Simulation summary

Calculations on the aqueous Ge(OGeH3)(OH)2-OGeH3 + HF + H3O⁺ reaction (Ge–O cleavage, GeO2 cluster model) (explicit solvation by 3 extra waters, 1 molar etchant in preassociated form, associative channel) with r2SCAN-D4/SMD//B3LYP-D4 (remark: this method missed its lab check) yield a Gibbs free energy of association of the separated reactants into the reactant complex at 25 °C of 13.2 kJ mol⁻¹, a relative Gibbs energy of TS1 (Ge-F bond forming and H transfer, 25 °C, separated reactants taken as zero) of 28.1 kJ mol⁻¹, a Gibbs free energy of the first intermediate (adduct) relative to the separated reactants at 25 °C of 0.7 kJ mol⁻¹, a second-intermediate free energy referenced to the free reactants (adduct, 25 °C) of -1.0 kJ mol⁻¹, a Gibbs energy of the Ge–O cleavage transition state (TS2) at 25 °C measured from the reactants at infinite separation of 14.4 kJ mol⁻¹ and a Gibbs free energy change from the separated reactants to the product complex at 25 °C of 7.7 kJ mol⁻¹.

With DD-PBE0 on HSE06 geometries, we obtain for a Si–Zn defect pair (Si_Ga–Zn_Ga) in β-Ga2O3 [No. 12] (charge +1, spin 1/2, on the Ga site with 4 O at a mean 1.84 Å and the Ga site with 4 O at a mean 1.84 Å, about C1 symmetry, nucleus: Zn with 4 O at 1.88 to 2.02 Å, part of the defect, 2.02 Å from the atom with the most spin) (remark: the isotropic part lacks core polarization) an isotropic part of the zinc-67 hyperfine coupling of -11.9 MHz and an axial hyperfine parameter b(⁶⁷Zn) (where A∥ = a + 2b) of -1.10 MHz.

With PBE0-D3(BJ)/SMD//B3LYP-D4, we obtain for aqueous acid attack by H3O⁺ on cluster-modeled SiGe (Ge(SiH3)3-SiH3) with hydrolytic Ge-Si bond rupture (dissociative mechanism, 3 additional explicit waters, etchant concentration 1 mol/L) (remark: this method missed its lab check; ωB97M-V's barriers for Ge and SiGe are far above those from measured etch rates) a Gibbs free energy barrier at 25 °C (largest rise from the reactants or any preceding minimum) of 206.4 kJ mol⁻¹ and a log10(k_Eyring/s⁻¹) per bond at 25 °C with 1 mol/L etchant of -23.4.

Calculations on In solute atom at the Σ3 (112) symmetric tilt grain boundary about [1-10] in fcc Rh (Γ = 1/0.71 atoms/nm²) with GGA-PBEsol (remark: only its sign in r2SCAN was checked against measurements) yield a ΔW_sep per solute atom (Rice-Wang), solute at the most stable site of either fracture surface, negative for embrittlement of -1.34 eV.

With HSE, we obtain for an As–H defect pair (As_N–H_i) in wurtzite GaN (0 charge state, S = 1/2, symmetry close to Cs) (remark: this charge is never the stable one) a combined contribution of all arsenic atoms to the net spin magnetisation of 0.01 electrons, a combined contribution of all gallium atoms to the net spin magnetisation of 0.33 electrons, a combined contribution of all hydrogen atoms to the net spin magnetisation of 0.24 electrons and a combined contribution of all nitrogen atoms to the net spin magnetisation of 0.43 electrons.

Calculations on SiH2Cl2 adsorbed on the Si-terminated NbSi2(10-12) surface pre-covered by 9.1 Cl nm⁻² (cell cross-section 1.53 nm^2) with rev-vdW-DF2 (remark: this method missed its lab check on clean surfaces; the surface itself rearranges; the layer rearranges into a lower form than its reference; an adsorbed state may be short-lived; it may split as it lands; the layer has a lower arrangement that the search missed; the search may have missed a lower arrangement of the layer; may include a further rebuilding of the surface) yield a ΔE_ads (negative for stable adsorption) of -0.36 eV.

Calculations on P on the O site in bixbyite Y2O3 with HSE yield a distance between P and its nearest neighbor O in the +7 charge state of 1.53 Å and a magnitude of the P displacement from its lattice site for defect charge +7 of 2.36 Å.

With HSE, we obtain for interstitial Pd in zinc-blende ZnS [F-43m] (remark: a lower state may be missing; a further charge may be stable; this method missed its lab check) a minimum stable charge q_min of 0.00 e.

With binary-encounter-Bethe (BEB) theory on G0W0 levels//ωB97X-D3(BJ), we obtain for gaseous SnMe3(NHMe) (name: trimethyl(methylamido)tin) (remark: not checked against measurements) an electron-impact ionization rate constant (Maxwellian EEDF, Te = 2 eV) of 6.2e-16 m³/s, an electron-impact ionization rate constant (Maxwellian EEDF, Te = 3 eV) of 4.7e-15 m³/s, an electron-impact ionization rate constant (Maxwellian EEDF, Te = 5 eV) of 2.9e-14 m³/s and an electron-impact ionization rate constant (Maxwellian EEDF, Te = 10 eV) of 1.5e-13 m³/s.

With CCSD(T)//ωB97X-D3(BJ), we obtain for the gas-phase dissociative ionization e⁻ + BMe3(NHMe2) → BMe2(NHMe2)⁺ + CH3 + 2 e⁻ (remark: not checked against measurements) a reaction threshold energy from thermochemistry at 0 K of 8.37 eV.

Calculations on Sc(Me-amd)3 adsorbed on Sc/Si-terminated ScSi(010) (axes c < a < b) (Me-amd: N,N'-dimethylacetamidinate) with rev-vdW-DF2 (remark: this method missed its lab check) yield a ΔE_ads (negative for stable adsorption) of -4.05 eV and a formation energy (reference phases: Sc(s), CH4(g), NH3(g), H2(g)) of 5.89 eV.

Calculations on a neutral Pb atom on Si's site in clean Si(001)-(2×1) under −1.5% biaxial strain (periodic surface cell, 2.29 nm²) with HSE06-D3(BJ)//r2SCAN+rVV10 (remark: r2SCAN+rVV10 missed its lab check) yield an E(top layer) − E(layer 9) of -1.75 eV, an E(layer 2) − E(layer 9) of -0.37 eV, a segregation energy from the ninth to the third atomic layer (between the dimer rows), negative if favourable of -0.35 eV, a third-layer segregation energy under a dimer row, referenced to the ninth layer, negative if favourable of -0.10 eV, an E_seg, 9th → 4th layer, between dimer rows (negative if favorable) of -0.31 eV and a ΔE(9→4) under a dimer row, negative when favorable of 0.15 eV.